GGA-PBEsol run on Mg1 Se3 Zn2(112̄0) surface in #156, 6.1 Å film finished: surface energy γ = 0.5 J/m2